A P-on-S substitution (site 1 of 2) in trigonal SnSSe (P3m1) (1 in every 8 substituted) was studied in PBE+D3(BJ), where its substitution energy E_sub equals 1.9 eV.

Within SevenNet-0 (machine-learned potential), a N-on-O substitution (next to 2 Si and 1 Zn) in monoclinic ZnSiO3 (C2/m) (1 in every 18 substituted) is found to have a substitution energy E_sub of 4.1 eV.

Within PET-OMat-S (machine-learned potential), a Pt-on-Co substitution in rhombohedral CoSi2 (R-3m) ((111)-oriented, in-plane biaxial strain of -1%, 1 of 8 sites doped) is found to have a substitution energy E_sub of 0.1 eV.

A Nb-on-Mo substitution in tetragonal MoWO6 (P4mm) (1 in every 4 substituted) was studied in PBEsol, where its substitution energy E_sub equals -0.8 eV.

Ta substituting for Zr in MgPbZr2S6 (Pm) (1 in 6) was studied in PBEsol (remark: doubtful), where its substitution energy E_sub equals 2.0 eV.

Within r²SCAN, Sb substituting for Co in CoGa2O4 (I41/amd) (1 in 4) (remark: doubtful: it includes the strain energy of another functional's geometry) is found to have a substitution energy E_sub of 3.5 eV.

A C-on-N substitution (site 2 of 2) in beta-Si3N4 (1 in every 16 substituted) was studied in LDA (remark: doubtful: it includes the strain energy of another functional's geometry), where its substitution energy E_sub equals 4.7 eV.

A Mn-on-vanadium substitution in trigonal V2N3 (P-3m1) (1 in every 14 substituted) was studied in PBEsol (remark: doubtful), where its substitution energy E_sub equals 1.5 eV.